Simulation summary

Within revTPSS, CdSnCl6(11-20) surface (R-3, #148) (slab thickness = 9.4 Å) (remark: doubtful: it includes the strain energy of another functional's geometry) is found to have a surface energy of 0.2 J/m2.

Within mBEEF, InTeS(100) surface (Cmcm, #63) (slab thickness = 7.8 Å) (remark: doubtful: it includes the strain energy of another functional's geometry) is found to have a surface energy of 0.5 J/m2.

Within PET-OMAD-S+D3(BJ) (machine-learned potential), the (010) surface of Rb2ZrCl4Br2 (C2/m) (7.2 Å film) (remark: doubtful) is found to have a surface energy of 0.2 J/m2.

Sn6S2SeTe3(010) surface (C2/m, #12) (slab thickness = 19.3 Å) was studied in HISS (remark: doubtful: it includes the strain energy of another functional's geometry), where its surface energy equals 0.2 J/m2.

Within DFT (PBEsol), Cd3HgSeTe3(010) surface (Cm, #8) (slab thickness = 6.8 Å) is found to have a surface energy of 0.3 J/m2.

Within DFT-LDA, InGa2BAs4(010) surface (Cm, #8) (slab thickness = 9.8 Å) (remark: doubtful: it includes the strain energy of another functional's geometry) is found to have a surface energy of 0.6 J/m2.

HfTi2SiC4(11-20) surface (P3m1, #156) (slab thickness = 8.4 Å) was studied in r2SCAN+rVV10 (remark: doubtful: it includes the strain energy of another functional's geometry), where its surface energy equals 2.1 J/m2.

Within DFT (r2SCAN), the (11-20) surface of Hf2S3 (R-3) (9.1 Å film) is found to have a surface energy of 0.9 J/m2.

Within PET-OMat-S (machine-learned potential), Fe5Al6(001) surface (Immm, #71) (slab thickness = 5.9 Å) is found to have a surface energy of 1.8 J/m2.

Fe2Pt2Ni5(001) surface (C2/m, #12) (slab thickness = 18.7 Å) was studied in EAM (force field), where its surface energy equals 2.2 J/m2.

Mg2La3In(101) surface (P4/mmm, #123) (slab thickness = 14.8 Å) was studied in DFT (r2SCAN), where its surface energy equals 0.9 J/m2.

Within r2SCAN+rVV10, Pb2Sn4S3Se3(10-10) surface (P-3m1, #164) (slab thickness = 7.2 Å) is found to have a surface energy of 0.4 J/m2.